Computed values

Task: estimate the rev-vdW-DF2 result for Al(CH3CH(CH2)CH3)3 adsorbed on Al-terminated RuAl(100).
Answer: shortest bond from adsorbate Al to surface Al 2.64 Å, shortest bond from adsorbate Al to surface Ru 2.69 Å, shortest bond from adsorbate C to surface Al 2.19 Å, longest Al-C bond length within the adsorbate 2.33 Å and longest C-C bond length within the adsorbate 1.55 Å

Q: What does rev-vdW-DF2 give for Al(N(CH3)2)2Cl adsorbed on Al-terminated θ-CuAl2(001)?
A: The shortest bond from adsorbate Al to surface Al is 2.63 Å, the shortest bond from adsorbate N to surface Al is 2.01 Å, the longest Al-N bond length within the adsorbate is 1.96 Å, the longest C-N bond length within the adsorbate is 1.49 Å and the Al-Cl bond length within the adsorbate is 2.16 Å.